DFT results

| formula | space group | system | functional | remark | result |
|---|---|---|---|---|---|
| CsRbCa$_2$Sb$_2$ | No. 99 | - | DFT-PBEsol | doubtful | conduction-band effective mass 0.59 m_e |
| NaLi$_2$BrI$_2$ | No. 139 | at p = 2 GPa | hybrid DFT (HSE06) | - | calculated bandgap 5.3 eV |
| Cd$_3$SnSe$_4$ | No. 121 | uniaxially strained by -2% along [100] | DFT (LDA) | - | calculated direct band gap 1.604 eV |
| Ca$_2$CdH$_6$ | No. 225 | - | TM | - | formation enthalpy -0.2 eV per atom |